DFT results

formula, space group, case, theory, result, experiment
orthorhombic Cs3Co2Cl7O4, "Amm2, no. 38", -, r²SCAN+U+rVV10, volume 24.9 Å³/atom, -
rhombohedral AuPO3, "R32, no. 155", -, GGA-PBE, volume 34.3 Å³/atom, -
La3YN2Te3, Cm, -, r²SCANh, volume 28.2 Å³/atom, -
CaBiO2Cl, P21/m, -, r²SCAN+rVV10, magnetization M 0.00 μB per atom, -
tetragonal SnV5B2, "I4/mcm, no. 140", -, r2SCAN meta-GGA, magnetization M 0.00 μB per atom, -
triclinic Nb2Cd3Cs2S9, "P1, no. 1", "gap: G0W0, wavelength: 589, thickness: 500", "r²SCAN with independent particles and G0W0's gap, at 589 nm", refractive index at 589 nm (for photon energies below the direct gap) 2.21; birefringence Δn at 589 nm for a photon energy below the direct gap 0.049, -
cubic Al2IrLi, "Fm-3m, no. 225", -, GGA-PBE, ρ_calc 7.63 g/cm3; energy relative to the most stable decomposition products -123 meV per atom; crystal binding energy relative to isolated atoms 4.68 eV/atom; DOS at EF 0.39 per eV per atom, -
monoclinic Mn4Ca5O10, "C2/m, no. 12", -, r²SCAN+U, heat of formation -2.58 eV/atom, -
tetragonal GdBa2KSe4, "I4/mmm, no. 139", -, r²SCAN+rVV10, volume 32.7 Å³/atom, -
Magnéli phase V6O11, -, -, r²SCANh, calculated direct band gap 0.34 eV; ρ_calc 4.71 g/cm3, -
tetragonal MnCsF4, "P4/mbm, no. 127", -, r²SCAN+U, largest local moment 3.26 Bohr magnetons; magnetisation μ0M 0.00 T; energy by which FM order is favored over the best competing order -6 meV per magnetic atom, "MnCsF4 (phase not stated): ordered moment 4.04 μB (powder, for Mn, neutron diffraction)"
tetragonal Sn2TlBr5, "I4/mcm, no. 140", -, r²SCAN+rVV10, volume 30.6 Å³/atom, -